First-principles data

| Crystal | Space group | Functional | E_form [eV atom⁻¹] |
|---|---|---|---|
| Al2AgCuTe4 | Ama2 | DFT-r2SCAN | -0.36 |